Formula	Space group	Theory	Remark	Result
cubic Ag2O	Pn-3m, cubic	WC	-	elastic stiffness coefficient c11 89.97 GPa; elastic stiffness coefficient c12 88.55 GPa; elastic stiffness coefficient c44 -2.65 GPa
BeSiN2	P-6m2, hexagonal	PET-MAD-S 1.6 (machine-learned potential)	-	elastic stiffness coefficient c11 323.3 GPa; elastic stiffness coefficient c12 546.1 GPa; elastic stiffness coefficient c13 -16.31 GPa; elastic stiffness coefficient c33 171.1 GPa; elastic stiffness coefficient c44 0.01 GPa
CaZnNI	R3m, rhombohedral	PET-MAD-S 1.6+D3(BJ) (machine-learned potential)	doubtful: the cell is unstable against strain in DFT	elastic stiffness coefficient c11 138.1 GPa; elastic stiffness coefficient c12 58.23 GPa; elastic stiffness coefficient c13 23.08 GPa; elastic stiffness coefficient c33 102.9 GPa; elastic stiffness coefficient c44 -22.64 GPa
Li2PbSnTe4	I-4	PBEsol	-	elastic stiffness coefficient c11 22.73 GPa; elastic stiffness coefficient c12 18.09 GPa; elastic stiffness coefficient c13 18.47 GPa; elastic stiffness coefficient c33 28.35 GPa; elastic stiffness coefficient c44 -10.78 GPa